DFT results

Au8Ga2Sb(110) surface [C2/m], 3.7 Å film
functional: BEEF-vdW
D(E) averaged from about 0.2 eV below to about 0.2 eV above E_F: 0.326 states/eV per atom

Co2PtNi [P4/mmm], Co_Ni (q = 0) defect, 32-atom cell, from the pure elements
functional: GGA-PBEsol
ΔE_f: 0.1 eV

Pd6AgGa2 [Fmmm]
functional: MACE-MPA-0 (machine-learned potential)
Hill shear modulus: 38.82 GPa
Hill Young's modulus E_H: 106.4 GPa
highest Γ-point phonon frequency of the simulation cell: 190.5 1/cm
Poisson's ratio (Hill): 0.370
longitudinal sound speed in the polycrystalline material: 4.221 km/s
speed of sound (shear waves, polycrystal): 1.915 km/s

W2S3Se [P3m1], P substituting for Se, 1 in 4
functional: r²SCAN+D3(BJ)
ΔE_sub: 1.3 eV

K2TaNbO6 [Cm], Mo_Ta defect, 1 in 4
functional: HSE
computed largest spacing between adjacent energy levels near the Fermi level: 2.437 eV
computed occupied-unoccupied gap: 0.000 eV
total spin magnetic moment of the cell: 1 μB
largest local spin magnetic moment μ_spin: 0.590 μB
experiment: undoped KTa0.5Nb0.5O3 (alloy): band gap = 3.6 eV

ZrPd2In(110) surface [P4/mmm], 4.8 Å film
functional: LDA (VWN)
D(E) averaged from about 0.2 eV below to about 0.2 eV above E_F: 0.891 states/eV per atom

YCo2In(001) surface [Pmma], 14.1 Å film
functional: HSE
computed E_g: 0.0 eV

IrCo5(010) surface [Cm], 7.6 Å film
functional: GAM
remark: doubtful: it includes the strain energy of another functional's geometry
specific surface energy: 2.7 J/m²